formula & case & method & remark & result \\
\hline
α-cristobalite SiO2(101) surface with 4.9 single silanol groups/nm² & reaction La-O-H* + GaMe3 → La-O-GaMe2* + CH4 (next cycle's ligand exchange; following O-H* + LaCp3 → O-La(C5H5)2* + CpH and then O-La(C5H5)2* + H2O → O-La(C5H5)(OH)* + CpH and then O-La(C5H5)(OH)* + H2O → O-La(OH)2* + CpH; the grafted La is bonded to two O and two OH of the surface), cell area 1.63 nm² & r2SCAN+rVV10 & the starting surface has a lower form & ZPE contribution to Ea (from the adsorbed state) -0.10 eV; ZPE correction to the TS energy (relative to separated reactants) -0.03 eV; ΔZPE of adsorption prior to reaction 0.07 eV; ZPE correction to the reaction energy from separated reactants to separated products 0.05 eV \\
hydrogen-passivated (2×1) reconstruction of the silicon (001) surface, outside the reaction site & reaction SiH2Br2(g) → SiH2Br* + Br* (dissociative adsorption) at neighbouring atoms of two dimers in one row (bare Si and bare Si), 2.36 nm² supercell & r2SCAN+rVV10 & - & ZPE(TS) − ZPE(adsorbed state) -0.01 eV; ZPE correction to the transition state energy, referenced to the separated reactants -0.01 eV; zero-point vibrational energy (ZPVE) correction to the adsorption energy of the reactant before it reacts 0.00 eV; zero-point energy correction to the reaction energy from the separated reactants to the product 0.02 eV \\
a-Si3N4 (4.3 F nm⁻², 4.3 NH nm⁻²) & etch step (*N)3SiF + H(g) → (*N)2SiHF + *N• (H• breaking the Si-N back bond, from the Si side), reactive Si starting with F, N, N, N neighbours at 1.58, 1.73, 1.77, 1.80 Å, losing its 1.80 Å bond, 1.16 nm² simulation cell & r2SCAN+rVV10 & one patch of a glass that a learned potential made; one site of one small amorphous model; the surface is metastable, as it has a lower form & zero-point vibrational energy (ZPVE) correction to the barrier height from the adsorbed state 0.03 eV; zero-point energy correction to the TS energy with respect to the isolated reactants 0.14 eV; zero-point vibrational energy (ZPVE) correction to the pre-reaction adsorption energy 0.1 eV \\
amorphous HfO2 with 6.7 F per nm² & ligand transfer F* + GaCl3 → Cl* + GaFCl2, which hands Cl to a top Hf atom (originally bonded to 5 F and 1 O), 1.19 nm² cell & r2SCAN+rVV10 & one patch of a glass that a learned potential made; the surface is metastable, as it has a lower form & ΔE_ZPE for the barrier measured from the adsorbed state 0.00 eV; ZPE correction to the transition-state energy (vs. separated reactants) 0.04 eV; ΔZPE_ads (before reaction) 0.04 eV; ZPE correction to the reaction energy (separated reactants → separated products) 0.00 eV \\
otherwise clean Ge(001)-2×1, strained by +1.5% in its plane & reaction PH2* → PH* + H* (decomposition of an adsorbed fragment; the group's H moves to a surface Ge atom that is two bonds from its site, and its P atom bonds to a surface Ge atom that is two bonds from its site) at the two atoms of one dimer (Ge-PH2 and Ge-H), 2.64 nm² cell & r2SCAN+rVV10 & a structure isn't fully relaxed; its electronic state is in doubt & ΔZPE‡ -0.10 eV \\
dimerized Si0.5Ge0.5(100)-(2×1) with all dimer atoms singly capped by chlorine & etch step (*Ge)GeCl3 + HCl(g) → *GeH + GeCl4(g) (HCl breaking the last Ge-Ge back bond; once the site has reacted with 2 Cl2), 1.22 nm² cell, at the germanium atom that initially has bonds of 2.17, 2.17 and 2.18 Å to chlorine and 2.57 Å to germanium and loses the 2.57 Å bond & r2SCAN+rVV10 & includes the strain of a crowded layer; one random arrangement of the alloy & zero-point vibrational energy (ZPVE) correction to the barrier height from the adsorbed state -0.05 eV; zero-point energy correction to the TS energy with respect to the isolated reactants -0.03 eV; zero-point vibrational energy (ZPVE) correction to the pre-reaction adsorption energy 0.02 eV \\